The etch step (*Si)2(*SiH)SiF + HF(g) → (*Si)(*SiH)SiF2 + *SiH (HF breaking the Si-Si back bond; biaxially strained by -2%) on H-terminated Si(100)-(2×1) (one H per dimer atom) (1.14 nm² surface cell) was studied in transition-state theory on rev-vdW-DF2//r2SCAN+rVV10 (remark: r2SCAN+rVV10 missed its lab check on barriers), where its log10 of the rate of crossing the barrier in s⁻¹ (from the gas at 1 Torr, per free site, 25 °C) equals -15.3, its log10 of the rate of crossing the barrier in s⁻¹ (from the gas at 1 Torr, per free site, 250 °C) equals -7.4, its log10 of the rate of crossing the barrier in s⁻¹ (from the gas at 1 Torr, per free site, 600 °C) equals -3.1, its log10 of the rate constant of crossing the barrier in s⁻¹ (from the adsorbed state, 25 °C) equals -10.7, its log10 of the rate constant of crossing the barrier in s⁻¹ (from the adsorbed state, 250 °C) equals -0.7 and its log10 of the rate constant of crossing the barrier in s⁻¹ (from the adsorbed state, 600 °C) equals 4.6.
Within transition-state theory on rev-vdW-DF2//r2SCAN+rVV10, the reaction [C4H9O3P]H* + Mo(NtBu)2(NMe2)2 → [C4H9O3P]Mo(NtBu)2(NMe2)* + HNMe2 (Mo(NtBu)2(NMe2)2 = bis(tert-butylimido)bis(dimethylamido)molybdenum) at a full inhibitor layer of butylphosphonic acid (bound by BuPO3H2 → PC4H10O3* + ½ H2; 5.9 per nm²) on clean Mo(110) (1.54 nm² slab cell, gas phase at 10 Pa) (remark: not checked against measurements; from a constrained structure, not a true saddle; with estimated vibrations) is found to have a log10 of the rate constant of the reaction from the adsorbed state in s⁻¹ (250 °C) of -51.8.
Within r2SCAN+rVV10, a C atom (bonded to H and 2 C; one of 4 alike) of intact adsorbed ScCp3 on SiO2(101) (α-cristobalite, single SiOH: 4.9 nm⁻²) (coverage 0.61 × 10¹⁴ cm⁻²) (remark: partly dissociated, with a bond stretched by over 18%) is found to have a bond length C-H of 1.08 Å, a shortest bond length C-C of 1.39 Å, a longest bond length C-C of 1.42 Å and a height above the adsorbate-free surface's top heavy atom of 2.6 Å.
dissociative electron attachment to gas-phase InH3(C2H4) yielding H⁻ and InH2(C2H4) was studied in ωB97M-V//ωB97X-D3(BJ) (remark: not checked against measurements), where its thermochemical threshold energy at 0 K equals 2.27 eV.